Computed values

Task: estimate the r2SCAN meta-GGA result for an O atom (bonded to 2 Ga; to 1 In and 3 Ga without the defect; 2.39 Å from the defect) at an O vacancy (charge 0; the missing O was bonded to 2 In and 2 Ga; nearest metals Ga at 1.7 Å, In at 1.8 Å, In at 2.4 Å, Ga at 2.5 Å and In at 3.3 Å) in amorphous InGaZnO4 of low density (5.53 g/cm³) (remark: such values missed their lab check; a learned potential made the glass).
Answer: ¹⁷O C_Q 4.01 MHz and EFG asymmetry parameter η 0.82